First-principles data

Formula & Symmetry & System & Theory & Result \\
\hline
InRuNi2C & P4/mmm, no. 123 & - & DFT-PBEsol & elastic stiffness c33 495.3 GPa; elastic stiffness c44 77.66 GPa; isotropic Poisson ratio (VRH) 0.322; longitudinal sound velocity v_l (polycrystalline) 6.067 km s⁻¹; shear sound speed (polycrystalline) 3.109 km s⁻¹; elastic Debye temperature θ_D 453.7 K \\
Ag2TiN2 & P-3m1, no. 164 & - & DFT (r2SCAN) & elastic stiffness c33 219.6 GPa; elastic stiffness c44 24.98 GPa; isotropic Poisson ratio (VRH) 0.352; longitudinal sound velocity v_l (polycrystalline) 5.400 km s⁻¹; shear sound speed (polycrystalline) 2.582 km s⁻¹; elastic Debye temperature θ_D 372.8 K \\
HfRuCl6 & P-31m, no. 162 & - & r2SCAN+rVV10 & elastic stiffness c33 89.71 GPa; elastic stiffness c44 5.44 GPa; isotropic Poisson ratio (VRH) 0.267 \\
Sr2TaPt4Si3 & P-4m2, no. 115 & - & DFT-PBEsol & elastic stiffness c33 168.7 GPa; elastic stiffness c44 60.74 GPa; isotropic Poisson ratio (VRH) 0.377; longitudinal sound velocity v_l (polycrystalline) 4.140 km s⁻¹; shear sound speed (polycrystalline) 1.842 km s⁻¹; elastic Debye temperature θ_D 233.4 K \\
WNb3C2N2 & P3m1, no. 156 & - & DFT-PBEsol & elastic stiffness c33 831.2 GPa; elastic stiffness c44 190.2 GPa; isotropic Poisson ratio (VRH) 0.243; longitudinal sound velocity v_l (polycrystalline) 7.838 km s⁻¹; shear sound speed (polycrystalline) 4.566 km s⁻¹; elastic Debye temperature θ_D 683.7 K \\
Pt3Zn4 & R-3m, no. 166 & - & DFT (r2SCAN) & elastic stiffness c33 218.1 GPa; elastic stiffness c44 22.34 GPa; isotropic Poisson ratio (VRH) 0.394; longitudinal sound velocity v_l (polycrystalline) 3.945 km s⁻¹; shear sound speed (polycrystalline) 1.653 km s⁻¹; elastic Debye temperature θ_D 224.0 K \\
Zr2MnIr2NiAl2 & P-4m2, no. 115 & - & DFT-PBEsol & elastic stiffness c33 274.6 GPa; elastic stiffness c44 87.76 GPa; isotropic Poisson ratio (VRH) 0.330; longitudinal sound velocity v_l (polycrystalline) 5.406 km s⁻¹; shear sound speed (polycrystalline) 2.721 km s⁻¹; elastic Debye temperature θ_D 370.4 K \\
Ni4CoAl5 & P4/mmm, no. 123 & - & hybrid DFT (HSE06) & elastic stiffness c33 200.9 GPa; elastic stiffness c44 130.0 GPa; isotropic Poisson ratio (VRH) 0.319; longitudinal sound velocity v_l (polycrystalline) 6.700 km s⁻¹; shear sound speed (polycrystalline) 3.456 km s⁻¹; elastic Debye temperature θ_D 508.5 K \\
Nb2W4C3N3 & P3m1, no. 156 & - & hybrid DFT (HSE06) & elastic stiffness c33 889.5 GPa; elastic stiffness c44 235.8 GPa; isotropic Poisson ratio (VRH) 0.230; longitudinal sound velocity v_l (polycrystalline) 7.396 km s⁻¹; shear sound speed (polycrystalline) 4.382 km s⁻¹; elastic Debye temperature θ_D 661.0 K \\
Cu2TeBr6 & R-3, no. 148 & - & rev-vdW-DF2 & elastic stiffness c33 22.03 GPa; elastic stiffness c44 5.16 GPa; isotropic Poisson ratio (VRH) 0.298 \\
FeCo3Al2 & P4/mmm, no. 123 & - & DFT-PBEsol & elastic stiffness c33 283.6 GPa; elastic stiffness c44 149.4 GPa; largest atomic spin magnetic moment 2.765 μB; magnetocrystalline anisotropy energy (positive for an easy axis) 0.026 meV per atom; magnetocrystalline anisotropy constant K (K > 0 for an easy axis) 0.377 MJ/m³; m_L (most magnetic element) 0.050 μB \\
CrPt2Al4 & R-3m & - & DFT-PBEsol & elastic stiffness c33 293.2 GPa; elastic stiffness c44 74.60 GPa; largest atomic spin magnetic moment 2.810 μB; isotropic Poisson ratio (VRH) 0.273; longitudinal sound velocity v_l (polycrystalline) 5.612 km s⁻¹; shear sound speed (polycrystalline) 3.139 km s⁻¹ \\
LiSr2AgO4 & P4/mmm, no. 123 & - & DFT (LDA) & elastic stiffness c33 180.3 GPa; elastic stiffness c44 45.61 GPa; isotropic Poisson ratio (VRH) 0.272; longitudinal sound velocity v_l (polycrystalline) 5.726 km s⁻¹; shear sound speed (polycrystalline) 3.206 km s⁻¹; elastic Debye temperature θ_D 449.9 K \\
CsNa2NbSe4 & I-42m, no. 121 & - & DFT (r2SCAN) & elastic stiffness c33 24.60 GPa; elastic stiffness c44 5.36 GPa; isotropic Poisson ratio (VRH) 0.334; longitudinal sound velocity v_l (polycrystalline) 2.825 km s⁻¹; shear sound speed (polycrystalline) 1.412 km s⁻¹; elastic Debye temperature θ_D 146.5 K \\
Sr2SeI2 & R-3m & on the lattice of Sr2TeI2 & DFT (LDA) & elastic stiffness c33 10.51 GPa; elastic stiffness c44 5.02 GPa; isotropic Poisson ratio (VRH) 0.192 \\
Y2MnPt3Si4 & P-4m2, no. 115 & - & DFT (r2SCAN) & elastic stiffness c33 243.7 GPa; elastic stiffness c44 74.01 GPa; isotropic Poisson ratio (VRH) 0.316; longitudinal sound velocity v_l (polycrystalline) 5.292 km s⁻¹; shear sound speed (polycrystalline) 2.744 km s⁻¹; elastic Debye temperature θ_D 358.0 K \\
CsNbS2 & P-6m2, no. 187 & - & hybrid DFT (HSE06) & elastic stiffness c33 179.6 GPa; elastic stiffness c44 38.39 GPa; isotropic Poisson ratio (VRH) 0.237; longitudinal sound velocity v_l (polycrystalline) 5.038 km s⁻¹; shear sound speed (polycrystalline) 2.957 km s⁻¹; elastic Debye temperature θ_D 347.5 K \\
MgMnRu2 & R-3m, no. 166 & - & DFT-PBEsol & elastic stiffness c33 343.3 GPa; elastic stiffness c44 62.44 GPa; highest Gamma-point phonon wavenumber of the calculated cell 369.9 cm-1; largest atomic spin magnetic moment 2.368 μB; isotropic Poisson ratio (VRH) 0.331; longitudinal sound velocity v_l (polycrystalline) 5.727 km s⁻¹ \\
Pt2ZnAl2 & P-3m1, no. 164 & under 8 GPa pressure & hybrid DFT (HSE06) & elastic stiffness c33 327.0 GPa; elastic stiffness c44 75.09 GPa; isotropic Poisson ratio (VRH) 0.335; longitudinal sound velocity v_l (polycrystalline) 5.115 km s⁻¹; shear sound speed (polycrystalline) 2.548 km s⁻¹; elastic Debye temperature θ_D 343.0 K \\
NaLuTe2 & R-3m, no. 166 & - & vdW-DF-C09 & elastic stiffness c33 41.31 GPa; elastic stiffness c44 18.18 GPa; isotropic Poisson ratio (VRH) 0.235; longitudinal sound velocity v_l (polycrystalline) 3.040 km s⁻¹; shear sound speed (polycrystalline) 1.790 km s⁻¹; elastic Debye temperature θ_D 190.8 K \\
ZrSiS4 & I4_1/amd, no. 141 & - & DFT-PBEsol & elastic stiffness c33 228.3 GPa; elastic stiffness c44 46.34 GPa; isotropic Poisson ratio (VRH) 0.296; longitudinal sound velocity v_l (polycrystalline) 6.649 km s⁻¹; shear sound speed (polycrystalline) 3.581 km s⁻¹; elastic Debye temperature θ_D 433.0 K \\
Sc5Zn4Al & P4/mmm & - & DFT (r2SCAN) & elastic stiffness c33 111.5 GPa; elastic stiffness c44 79.63 GPa; isotropic Poisson ratio (VRH) 0.245; longitudinal sound velocity v_l (polycrystalline) 5.717 km s⁻¹; shear sound speed (polycrystalline) 3.324 km s⁻¹; elastic Debye temperature θ_D 414.2 K \\
Mg3Pt2Cd2 & R-3m, no. 166 & constrained to the Mg3Pt2In2 lattice & hybrid DFT (HSE06) & elastic stiffness c33 105.8 GPa; elastic stiffness c44 19.82 GPa; isotropic Poisson ratio (VRH) 0.392; longitudinal sound velocity v_l (polycrystalline) 3.592 km s⁻¹; shear sound speed (polycrystalline) 1.514 km s⁻¹; elastic Debye temperature θ_D 190.5 K \\
Cu5Au2Al & I4/mmm & on the lattice of Cu5Zn2Al & DFT (r2SCAN) & elastic stiffness c33 239.1 GPa; elastic stiffness c44 107.8 GPa; isotropic Poisson ratio (VRH) 0.376; longitudinal sound velocity v_l (polycrystalline) 5.063 km s⁻¹; shear sound speed (polycrystalline) 2.257 km s⁻¹; elastic Debye temperature θ_D 328.9 K \\